Calculated properties

compound & space group & system & method & ρλ at constant λ [×10⁻¹⁶ Ω m²] \\
\hline
LuTl3 & Pm-3m, cubic & crystal structure from r2SCAN & LAK & 10.7 \\